Computed values

Task: estimate the DFT-PBEsol result for Cd$_{3}$GeS$_{3}$Te (space group #38) (biaxial ε$_{∥}$ = -1.5%, (001) plane).
Answer: electron effective mass 0.32 m_e

Q: What does r2SCAN+rVV10 give for Sn2PtS6 (space group P-3m1)?
A: The electron effective mass is 0.45 m_e.

Q: What does DFT-PBEsol give for KMgAsO4 (space group I-4)?
A: The electron effective mass is 0.52 m_e.

Q: What does rev-vdW-DF2 give for 2H-tungsten(IV) selenide (applied [1$\bar{1}$00]–[11$\bar{2}$0] shear of +3.38%) (remark: doubtful)?
A: The electron effective mass is 0.49 m_e.